DFT results

formula & symmetry & system & theory & remark & result & observed \\
\hline
Sr2CdSb2 (100) & No. 36 & 4.7 Å thick layer & DFT-HSE06 & - & calculated min. direct gap 0.996 eV & - \\
Co4NiSi10 & No. 139 & Ir substitutional on Co (Ir(Co)) (site 2 of 2), x_Ir = 25% & rev-vdW-DF2 & - & D(E) averaged from about 0.4 eV below to about 0.4 eV above E_F 0.286 states/eV per atom & - \\
TiV2 & No. 227 & Nb substitutional on Ti (Nb(Ti)), substituted fraction x = 1/8 & DFT-PBEsol & - & D(E) averaged from about 0.4 eV below to about 0.4 eV above E_F 1.969 states/eV per atom & - \\
PtSbSe & No. 198 & - & DFT-PBEsol & - & D(E) averaged from about 0.4 eV below to about 0.4 eV above E_F 0.431 states/eV per atom & - \\
CaIn2 & P63/mmc & - & DFT-r2SCAN & - & unit-cell edge length a 4.904 angstrom; c 7.811 angstrom; calculated density 5.506 g/cm3; nearest-neighbor distance averaged over all atoms 3.035 angstrom; min. internuclear distance 2.935 angstrom & a = 4.9, c = 7.75 Å (CaIn2 type) \\
Ba3PAs & No. 65 & Se substitutional on As (Se(As)) (4-fold site), substituted fraction x = 1/6 & DFT-r2SCAN & doubtful & ΔE_sub -1.16 eV & - \\
Ga7P3As2Sb2 & No. 8 & Ge substitutional on Ga (Ge(Ga)) (site 3 of 7), x_Ge = 7.14% & DFT-PBEsol & - & calculated HOMO-LUMO energy gap ΔE_HL 0.000 eV & - \\
Fe3CoB4 & No. 8 & - & DFT (LDA) & - & D(E) averaged from about 0.4 eV below to about 0.4 eV above E_F 0.870 states/eV per atom; spin polarisation near the Fermi level -32.07 %; highest spin moment of any atom 0.741 μB & - \\
Ga6Al2N5P3 & No. 6 & neutral vacant Ga site (Vac(Ga)) (site 4 of 6), 32-atom cell, μ_i = μ_i(pure element) & MACE-MPA-0 (machine-learned potential) & - & energy of formation 2.24 eV & - \\
chalcopyrite CuAlS2 & I-42d & - & DFT-r2SCAN & - & unit-cell edge length a 5.295 angstrom; c 10.48 angstrom & a = 5.334, c = 10.444 Å (chalcopyrite) \\
ordered LaCuGe0.5Sn0.5 & No. 187 & Ga substitutional on Ge (Ga(Ge)), substituted fraction x = 1/4 & HISS & - & D(E) averaged from about 0.4 eV below to about 0.4 eV above E_F 0.264 states/eV per atom & - \\
ordered MoReS2.5TeSe0.5 & No. 6 & - & vdW-DF2 & - & D(E) averaged from about 0.4 eV below to about 0.4 eV above E_F 0.411 states/eV per atom & - \\
TiRh3 (10-11) & No. 194 & 9.5 Å thick layer & DFT-r2SCAN & - & D(E) averaged from about 0.2 eV below to about 0.2 eV above E_F 0.874 states/eV per atom & - \\
α-Rb2Te & Pnma & - & r2SCAN+SOC & doubtful: it includes the strain energy of another functional's geometry & E_form -1.20 eV per atom & - \\
ordered Ba0.5Sr0.5F (11-20) & No. 166 & 8.8 Å thick layer & DFT-PBEsol & - & surface energy 0.38 J/m2 & - \\
PdCuSn4 & Fmmm & neutral B interstitial, 24-atom cell & DFT-r2SCAN & - & D(E) averaged from about 0.4 eV below to about 0.4 eV above E_F 0.390 states/eV per atom & - \\
Ni2AuSn2Sb2 & R-3m & (10-11) surface, 7.3 Å film & SG4 & - & D(E) averaged from about 0.2 eV below to about 0.2 eV above E_F 0.470 states/eV per atom & - \\
ordered Hf0.5Ti0.5FeIrGa & No. 115 & - & DFT-PBEsol & - & D(E) averaged from about 0.4 eV below to about 0.4 eV above E_F 0.347 states/eV per atom & - \\
ordered HfS0.5Te1.5 & No. 12 & neutral vacant S site (Vac(S)), 36-atom supercell & rVV10 & - & D(E) averaged from about 0.4 eV below to about 0.4 eV above E_F 0.334 states/eV per atom & - \\
CaAuAl2 & Cmcm & - & DFT-PBEsol & - & D(E) averaged from about 0.4 eV below to about 0.4 eV above E_F 0.325 states/eV per atom & - \\
Co11Cu3 & P-6m2 & Au substituting for Co (site 1 of 6), 9.09% Au & DFT-HSE06 & - & D(E) averaged from about 0.4 eV below to about 0.4 eV above E_F 0.336 states/eV per atom; spin polarisation near the Fermi level -35.81 %; net spin magnetization integrated over the cell 18.63 μB; highest spin moment of any atom 2.104 μB & - \\
AgCu2Al4 & No. 166 & neutral vacant Cu site (Vac(Cu)), 28-atom supercell & DFT-r2SCAN & - & average outward breathing displacement of the defect's nearest neighbours -0.027 angstrom; maximum atomic displacement in the host lattice 0.070 angstrom & - \\
Pt2AgSn4 & No. 166 & Al substitutional on Sn (Al(Sn)) (4-fold site), substituted fraction x = 1/16 & DFT-PBEsol & - & D(E) averaged from about 0.4 eV below to about 0.4 eV above E_F 0.356 states/eV per atom & - \\
ordered In0.125Ga0.25Al0.625N & No. 115 & neutral vacant Ga site (Vac(Ga)), 32-atom supercell & LAK & - & net spin magnetization integrated over the cell 3 μB; highest spin moment of any atom 0.550 μB & - \\
Mn2Sn3O8 & No. 12 & P substitutional on O (P(O)) (next to 3 Sn), substituted fraction x = 1/16 & DFT-PBEsol & - & D(E) averaged from about 0.4 eV below to about 0.4 eV above E_F 0.100 states/eV per atom; spin polarisation near the Fermi level 96.40 %; net spin magnetization integrated over the cell 19 μB; highest spin moment of any atom 4.109 μB & - \\
Pd2In3 & P-3m1 & Pb substituting for In (6-fold site), 5.56% Pb & DFT-HSE06 & - & D(E) averaged from about 0.4 eV below to about 0.4 eV above E_F 0.239 states/eV per atom & - \\
osbornite (titanium nitride) & - & - & LDA (VWN) & - & D(E) averaged from about 0.4 eV below to about 0.4 eV above E_F 0.411 states/eV per atom & - \\
FePd4Pt4 & No. 12 & - & DFT-r2SCAN & - & total magnetic moment per atom 0.64 Bohr magnetons per atom & - \\
Ni3AuBi8 (0001) & No. 148 & 7.5 Å thick layer & WC & doubtful: it includes the strain energy of another functional's geometry & surface energy 0.90 J/m2 & - \\
Hf2S & P63/mmc & Pd substituting for Hf, 1 in 16 & DFT-PBEsol & - & D(E) averaged from about 0.4 eV below to about 0.4 eV above E_F 0.514 states/eV per atom & - \\
K2NaMnCl6 & No. 87 & Ba substitutional on K (Ba(K)), substituted fraction x = 1/6 & DFT-HSE06 & - & calculated largest E_g near the Fermi energy 2.099 eV; calculated HOMO-LUMO energy gap ΔE_HL 0.000 eV; net spin magnetization integrated over the cell 13 μB; highest spin moment of any atom 4.284 μB & - \\
HfCu2Ni & Pmn21 & - & DFT-PBEsol & - & volume 13.3 A^3/atom & - \\